Q: What does rev-vdW-DF2 give for the band of the skeletal bend at Si bonded to two C, N and O (mixed with the skeletal bend at N bonded to two C and Si; In-O stretch of OH bonded to Ga and In; one mode per cell) at the reacting site before the step O-H* + O-SiMe2(NMe2)* → (O)2SiMe2* + HNMe2 (earlier: SiMe2(NMe2)2 binds at O-H and loses NMe2 as HNMe2) on amorphous InGaZnO4 with 6.9 OH per nm² (1.2 nm² cell) (remark: not checked against measurements; one small patch, and a learned potential made the glass; less sure, as it couples to atoms that were held)?
A: The IIR per cell (E ⊥ surface) is 7.5 km/mol.

Q: What does r²SCAN give for Se on Si's site near the interface of pseudomorphic Si0.75Ge0.25 on Si(001) (2.1 Å into the Si0.75Ge0.25 from interface 1, at a site bonded to 4 Si) (remark: one site in one model; the same calculation in HSE06 missed its lab check)?
A: The effective U for charge state +1 is 0.34 eV.

Q: What does r2SCAN+rVV10 on r2SCAN geometries give for Ir_i in amorphous Ga₂O₃ (charge +3, Fermi level at mid-gap, mean over cells' lowest sites) (remark: not checked against measurements; a learned potential made the glass; the glass settled further in some cells)?
A: The E_sol (ref. bulk Ir) is 0.98 eV and the solution energy relative to an isolated Ir atom is -6.59 eV.

Q: What does r²SCAN give for Zn-for-Co substitution at the coincidence-site-lattice interface of CoSi₂(111) (Si-terminated) and β-Si₃N₄(0001) (one solute atom per 0.49 nm², matched at 4:1 surface cells, rotated by 0°, Si3N4 strained by -1.2% and -1.2%) (remark: not checked against measurements; an idealized interface, with no sites tried inside the Si3N4; depends on the coverage, as the cell is narrow)?
A: The ΔE_seg for the lowest-energy segregation site, bulk CoSi₂ substitutional reference (negative = attractive) is -0.87 eV.

Q: What does RPBE//rev-vdW-DF2 give for the reaction Al(CH3)2Cl* → Al(CH3)Cl* + CH3* on Al/Rh-terminated RhAl(110) precovered with 5.9 Cl per nm² (1.01 nm² cell) (remark: the layer rearranges into a higher form than its reference, and a lower one may exist; an adsorbed state may be short-lived; the barrier may be too high, as the path starts above the reactants' lowest state; the reactant is unbound in this method, so this means little)?
A: The reaction barrier measured from the adsorbed reactant is 0.31 eV.

Q: What does r2SCAN molecular dynamics give for one impact of a neutral 25 eV Ar atom on α-quartz SiO2(0001) with 9.7 geminal silanols per nm², after 9.7 exchanges per nm² of OH for F (incident along the normal, aimed at a point 0.1 Å from the highest Si atom, on a line that passes 0.91 Å from F 1.3 Å above the top and 0.10 Å from Si at the top, slab at 0 K, depths below the host's highest atom, negative above it) (remark: one trajectory, not a mean)?
A: The projectile depth at 63.9 fs is -1.33 Å, the projectile depth at 127.5 fs is -1.94 Å, the projectile depth at 210.1 fs is -2.93 Å, the projectile depth at 251.5 fs is -3.43 Å and the projectile depth at 334.7 fs is -4.47 Å.

Task: estimate the r2SCAN+rVV10 result for layered hexagonal Al₀.₆₇Sc₀.₃₃N co-doped with 4.17 cat% Mg and 4.17 cat% Ti, held flat (stress-free, one quasi-random Al28Sc16Ti2Mg2N48 cell) (remark: not checked against measurements).
Answer: energy above the wurtzite phase 41.2 meV per formula unit

Q: What does r2SCAN+rVV10//rev-vdW-DF2 give for the reaction RuCp2* → Ru(cyclo[CCHCHCHCH])(Cp)* + H* on Ru(0001) precovered with 3.8 CO per nm² (1.59 nm² cell) (remark: the same calculation in rev-vdW-DF2 missed its lab check on clean surfaces' barriers; any barrier to entering the layer is left out)?
A: The apparent activation energy relative to the gas-phase reactant is -1.41 eV.